S substituting for Se (site 2 of 3) in Tl2GeSe3 [P-1] (1 in 18) was studied in r²SCAN, where its lattice parameter a equals 7.005 Å, its unit-cell edge length b equals 7.073 Å, its c equals 8.816 Å, its mean shortest interatomic distance from the doping site equals 2.174 Å and its relative change in volume per atom equals -0.350 %.
Within r²SCAN, Au at the Zn position in Ir1 Sr1 Zn2 [P63/mmc] (1/16 substitution) is found to have a lattice parameter a of 4.313 Å, a c of 10.77 Å, a mean dopant–neighbour distance over the 6 closest atoms of 2.725 Å and a relative change in volume per atom of 0.869 %.